Formula & Case & Method & Remark & Bader charge of the reacting O atom at the transition state [e] & Bader charge of the reacting Si atom at the transition state [e] & Bader charge of the reacting H atom at the transition state [e] \\
\hline
F-terminated α-cristobalite SiO2(101) (4.9 F nm⁻²) & etch step (*O)3SiF + H(g) → (*O)2SiF• + *OH (H• breaking the Si-O back bond, from the O side), 1.63 nm² supercell & r2SCAN+rVV10 & charges from the smooth valence density & -1.41 & 2.95 & 0.13 \\